Computed values

[r2SCAN+rVV10] GdHg7Zn8PSe8S7 (Cm) (remark: the magnetic order is undecided): site magnetic moment (max.) = 6.96 μ_B, spontaneous magnetization = 0.11 T, min(E_non-FM) − E_FM = 0.0 meV per magnetic atom
[r2SCAN+rVV10] K₂PaCl₆ (P2₁/c, #14) (remark: the magnetic order is undecided): site magnetic moment (max.) = 0.92 μ_B, spontaneous magnetization = 0.04 T, min(E_non-FM) − E_FM = 0.0 meV per magnetic atom
[r²SCAN] HfMnNi4 (F-43m): site magnetic moment (max.) = 3.92 μ_B, spontaneous magnetization = 0.76 T, abs(P(E_F)) = 54 %, min(E_non-FM) − E_FM = 88 meV per magnetic atom
[r²SCAN] TaCoAl (Imma) (remark: the magnetic order is undecided): site magnetic moment (max.) = 1.32 μ_B, spontaneous magnetization = 0.39 T, abs(P(E_F)) = 20 %, min(E_non-FM) − E_FM = 4 meV per magnetic atom
[r²SCAN] LuPuO₄ (R3̄m, #166): site magnetic moment (max.) = 2.84 μ_B, spontaneous magnetization = 0.48 T, min(E_non-FM) − E_FM = 2 meV per magnetic atom
[r²SCAN] La₄Pd₃O₁₀ (C2/m, #12): site magnetic moment (max.) = 0.36 μ_B, spontaneous magnetization = 0.05 T, abs(P(E_F)) = 72 %, min(E_non-FM) − E_FM = 74 meV per magnetic atom
[r2SCAN+rVV10] Gd₂YO₃ClF₂ (P4/nmm, #129): site magnetic moment (max.) = 6.85 μ_B, spontaneous magnetization = 0.00 T, min(E_non-FM) − E_FM = -4 meV per magnetic atom
[r2SCAN+D4] Nb₅Te₂Br₈ (C2/m, #12) (remark: the magnetic order is undecided): site magnetic moment (max.) = 0.18 μ_B, spontaneous magnetization = 0.00 T, min(E_non-FM) − E_FM = -6.8 meV per magnetic atom
[r²SCAN] NiGa₂Se₄ (P3̄m1, #164): site magnetic moment (max.) = 1.33 μ_B, spontaneous magnetization = 0.00 T, min(E_non-FM) − E_FM = -57 meV per magnetic atom
[r²SCAN] Mn₂Au₂OS₃ (P6̄m2, #187) (remark: the magnetic order is undecided): site magnetic moment (max.) = 3.73 μ_B, spontaneous magnetization = 0.00 T, abs(P(E_F)) = 0.00 %, min(E_non-FM) − E_FM = -3 meV per magnetic atom
[r2SCAN+rVV10] Cs₄Nb₂₀S₄₁ (P3m1, #156) (remark: the magnetic order is undecided): site magnetic moment (max.) = 0.42 μ_B, spontaneous magnetization = 0.01 T, abs(P(E_F)) = 0.00 %, min(E_non-FM) − E_FM = -12 meV per magnetic atom
[r²SCAN] ScTiN (R3̄m, #166) (remark: the magnetic order is undecided): site magnetic moment (max.) = 0.23 μ_B, spontaneous magnetization = 0.00 T, abs(P(E_F)) = 0.00 %, min(E_non-FM) − E_FM = -2.1 meV per magnetic atom
[r²SCAN] L12 Co₃Pt: site magnetic moment (max.) = 2.12 μ_B, spontaneous magnetization = 1.52 T, abs(P(E_F)) = 67 %, min(E_non-FM) − E_FM = 165 meV per magnetic atom [measured: Co3Pt (phase not stated): saturation magnetisation 1.382 T (chemically ordered)]
[r²SCAN] HoNi₆Pt₂₄Pb (P4/mmm, #123) (remark: 4f moments left out; the magnetic order is undecided): site magnetic moment (max.) = 1.23 μ_B, spontaneous magnetization = 0.27 T, abs(P(E_F)) = 4 %
[r²SCAN] Tc3Ge5 (P-4n2): site magnetic moment (max.) = 0.56 μ_B, spontaneous magnetization = 0.09 T, abs(P(E_F)) = 78 %, min(E_non-FM) − E_FM = 6 meV per magnetic atom
[r2SCAN+U] Ba2SrFe2TiO8 (P4/mmm): site magnetic moment (max.) = 3.77 μ_B, spontaneous magnetization = 0.00 T, min(E_non-FM) − E_FM = -208 meV per magnetic atom